DFT results

- cubic strontium hafnium oxide in Pm-3m, at a pressure of 10 GPa: DFT-PBEsol average electronic part of the relative permittivity 4.481, static refractive index n(0) averaged over directions 2.117, extraordinary minus ordinary refractive index 0.000
- orthorhombic Ca2SnS3 in Immm: DFT (r2SCAN) average electronic part of the relative permittivity 7.923, static refractive index n(0) averaged over directions 2.815
- FrInO2 in I-42d, +2% uniaxial strain along [100]: r²SCAN+D3(BJ)-ATM average electronic part of the relative permittivity 3.737, static refractive index n(0) averaged over directions 1.933
- trigonal CsTiO6Br in P312: DFT (LDA) (remark: doubtful) average electronic part of the relative permittivity 4.150, static refractive index n(0) averaged over directions 2.037
- monoclinic In4SnO8 in C2/m, uniaxially strained by -0.8% along [001]: DFT-PBEsol (remark: doubtful) average electronic part of the relative permittivity 4.605, static refractive index n(0) averaged over directions 2.146
- hexagonal NaBC in P6_3/mmc, under biaxial strain of -3% in the (0001) plane: DFT (r2SCAN) (remark: doubtful) average electronic part of the relative permittivity 7.607, static refractive index n(0) averaged over directions 2.758
- trigonal ZnS (zinc monosulfide) in P3m1: r²SCAN+D3(BJ) average electronic part of the relative permittivity 5.408, static refractive index n(0) averaged over directions 2.325, extraordinary minus ordinary refractive index 0.011 [measured: ZnS (phase not stated): electronic permittivity = 5.2 (optical dielectric constant), refractive index = 2.356 (Ag-activated); ZnS (wurtzite, P63mc): size of the birefringence = 0.004 (single crystal, at 1400 nm)]
- Al4SnSiS2 in I-4: DFT-PBEsol (remark: doubtful) average electronic part of the relative permittivity 12.00, static refractive index n(0) averaged over directions 3.464
- rhombohedral Ca2In4SO7 in R3m: DFT-PBEsol average electronic part of the relative permittivity 4.570, static refractive index n(0) averaged over directions 2.138
- monoclinic CaGeAs2O8 in C2/m: DFT (r2SCAN) average electronic part of the relative permittivity 3.203, static refractive index n(0) averaged over directions 1.790
- orthorhombic MgZn3Te2SSe in Amm2: AK13 average electronic part of the relative permittivity 5.547, static refractive index n(0) averaged over directions 2.355
- Al2GeTe in I-42d, +0.75% shear strain between [100] and [001]: DFT-PBEsol (remark: doubtful) average electronic part of the relative permittivity 11.87, static refractive index n(0) averaged over directions 3.445
- MgCd2ZnSe4 in Pm: DFT-PBEsol (remark: doubtful) average electronic part of the relative permittivity 6.686, static refractive index n(0) averaged over directions 2.586
- monoclinic Na2Ge2O5 (sodium digermanate) in C2/m, lattice fixed to that of Na2Ti2O5: r²SCAN+D3(BJ)-ATM average electronic part of the relative permittivity 3.321, static refractive index n(0) averaged over directions 1.822
- monoclinic AlSiP in Cm: DFT (r2SCAN) average electronic part of the relative permittivity 9.039, static refractive index n(0) averaged over directions 3.006
- tetragonal Ca4AsBiO in I4mm: DFT-PBEsol (remark: doubtful) average electronic part of the relative permittivity 9.147, κ_l,avg (300 K) 2.815 W/mK, κ_L (⊥ c, 300 K) 3.170 W/mK, κ_L along the c axis at 300 K 2.103 W/mK, average κ_L at 300 K (isotopically pure) 2.833 W/mK, static refractive index n(0) averaged over directions 3.024